DFT results

HSE06+D3 gives C4H5ClN2O4 (P21/c) (at 6 GPa) a calculated bandgap energy of 4.8 eV. BEEF-vdW predicts that Pd3Au2In2 (C2/m) (in the Pd3Cu2In2 lattice) has a calculated bandgap energy of 0.0 eV. PBEsol+DMFT predicts that Rh2Pt5 (C2/m) (uniaxial [100] strain of -1%) has a calculated bandgap energy of 0.0 eV. BLYP predicts that Ca3Hf2Se7 (I4/mmm) has a calculated bandgap energy of 0.0 eV. vdW-DF-cx predicts that Ga7As6Sb (R3m) has a calculated bandgap energy of 0.0 eV. OFR2 gives MnCo3 (P-6m2) (remark: doubtful) a calculated bandgap energy of 0.0 eV. HSE06 gives SrLaRu2Ge2 (P4mm) a calculated bandgap energy of 0.0 eV. PBEsol gives PtPd2Au (P4/mmm) ((001) biaxial strain, ε = +1%) a calculated bandgap energy of 0.0 eV. HSE06 gives SrMoSe3 (Pm-3m) a calculated bandgap energy of 0.0 eV. HSE06 gives Co6PtNi2 (P-3m1) a calculated bandgap energy of 0.0 eV. PBEsol+DMFT predicts that VMnIr2 (P4/mmm) has a calculated bandgap energy of 0.0 eV. PBEsol+SOC predicts that Mn5Fe4Rh (P4/mmm) has a calculated bandgap energy of 0.0 eV.